Calculated properties

Nb₇Pt (R3̄m), Au_Pt center, sublattice concentration 1/4; HSE06 hybrid DFT; substitutional energy 1.57 eV
ordered Mg₀.₂₅Hg₀.₂₅Zn₀.₅Se (I4̄2m), I_Se center, sublattice concentration 1/16; HSE06 hybrid DFT (remark: doubtful: it includes the strain energy of another functional's geometry); substitutional energy 1.64 eV
Bi3SbSe3 (P21/m), Mg substituting for Bi (next to 1 Sb and 5 Se), 1 in 12; r2SCAN meta-GGA; substitutional energy -1.13 eV
AlB2-type YB2 (P6/mmm), F substituting for B, 1 in 36; SevenNet-l3i5 (machine-learned potential); substitutional energy -1.82 eV
Ba3LaTa2O9 (P-3m1), Nb substituting for Ta, 1 in 6; HSE06 hybrid DFT; substitutional energy 0.27 eV
Ag₄Zn₅ (I4/mmm), Ni_Zn center (next to 4 Ag and 8 Zn), sublattice concentration 1/15; HSE06 hybrid DFT; substitutional energy 0.21 eV
wolframite-type MgMoO4 (P2/c), Bi substituting for Mo, 1 in 4; r²SCAN+D3(BJ)-ATM; substitutional energy 7.30 eV
TaSi₂ (P3₁12), W_Ta center, sublattice concentration 1/9; r2SCAN meta-GGA; substitutional energy 0.68 eV
FeSn₂ (Fmmm), Be_Sn center (site 1 of 2), sublattice concentration 1/24; DFT (PBEsol); substitutional energy 1.13 eV
Na₂LiAu₃ (P6₃/mmc), K_Na center, sublattice concentration 1/12; optB88-vdW (remark: doubtful: it includes the strain energy of another functional's geometry); substitutional energy 0.33 eV
SbS₂ (C2/m), Te_Sb center (site 2 of 2), sublattice concentration 1/12; r²SCAN+D3(BJ); substitutional energy 1.92 eV
Fe6GaAl (P4/mmm), Ge substituting for Al, 1 in 4; SevenNet-l3i5 (machine-learned potential); substitutional energy 0.23 eV
RbK₂Bi (P6̄m2), Sr_K center (next to 3 Bi and 6 K), sublattice concentration 1/12; SevenNet-l3i5 (machine-learned potential); substitutional energy -0.52 eV
MgPd₂Au₅ (Pbam), Ag_Pd center, sublattice concentration 1/8; DFT (PBEsol); substitutional energy 0.34 eV
InAl3P3As (Pmm2), Ge substituting for P (site 3 of 3), 1 in 12; WC (remark: doubtful: it includes the strain energy of another functional's geometry); substitutional energy 2.21 eV
Mg₂Pd₃Sn₂ (R3m), Ag_Pd center (site 2 of 3), sublattice concentration 1/12; HSE06 hybrid DFT (remark: doubtful: it includes the strain energy of another functional's geometry); substitutional energy 1.66 eV
hP12-WB₂ (P6₃/mmc), Ta_W center, sublattice concentration 1/16; PET-OMat-S (machine-learned potential); substitutional energy -0.88 eV
C40 CrSi₂, Li_Si center, sublattice concentration 1/18; MACE-MPA-0 (machine-learned potential); substitutional energy 0.82 eV
AgSn₅ (Fmmm), In_Ag center, sublattice concentration 1/4; HSE06 hybrid DFT; substitutional energy 0.14 eV
2H-WSe₂ (P6₃/mmc), Rh_W center, sublattice concentration 1/8; PET-OMat-S+D3(BJ) (machine-learned potential); substitutional energy 1.89 eV
SrPbCdO₂Cl₂ (Cm), Br_Cl center (next to 2 Cd and 2 Sr), sublattice concentration 1/8; HSE06 hybrid DFT; substitutional energy 0.34 eV
Ba4GeTeI2 (P2/m), N substituting for Ge, 1 in 4; MS-B86bl (remark: doubtful: it includes the strain energy of another functional's geometry); substitutional energy 0.96 eV
Pd₂In (Pnma), Ni_Pd center (site 1 of 2), sublattice concentration 1/16; r²SCAN+rVV10; substitutional energy 0.99 eV
LaPd₂Al₃ (P6/mmm), Li_Pd center, sublattice concentration 1/12; r2SCAN meta-GGA; substitutional energy 1.32 eV